According to harmonic transition-state theory on r2SCAN+rVV10//rev-vdW-DF2, the loss of one H atom from adsorbed HCOOH to the Mo(110) surface, leaving HCOO* and H*, at an oxygen precoverage of 10.7 atoms per nm² (slab area 1.12 × 10⁻¹⁴ cm² per cell) (remark: the same calculation in rev-vdW-DF2 missed its lab check on clean surfaces' barriers; the layer rearranges into a lower form than its reference; the layer has a lower arrangement that the search missed; counts from the reactant's rearranged layer; the top may be too high, as its layer is in a higher form than the reactant's) has a log10 of the forward rate constant in s⁻¹ (200 °C) of 2.9, a log10 of the forward rate constant in s⁻¹ (300 °C) of 4.7, a log10 of the forward rate constant in s⁻¹ (400 °C) of 6.0 and a log10 of the backward rate constant in s⁻¹ (300 °C, per site at unit coverages) of -6.3.

At the harmonic transition-state theory on optB88-vdW//rev-vdW-DF2 level, the reaction HI* + Cl* → HCl* + I* on Ru(0001) precovered with 7.9 Cl per nm² (slab area 1.02 × 10⁻¹⁴ cm² per cell) (remark: the same calculation in rev-vdW-DF2 missed its lab check on clean surfaces' barriers; an adsorbed state may be short-lived; the barrier may be too high, as the path starts above the reactants' lowest state) shows a log10 of the forward rate constant in s⁻¹ (200 °C, per site at unit coverages) of 1.1, a log10 of the forward rate constant in s⁻¹ (300 °C, per site at unit coverages) of 2.9 and a log10 of the forward rate constant in s⁻¹ (400 °C, per site at unit coverages) of 4.1.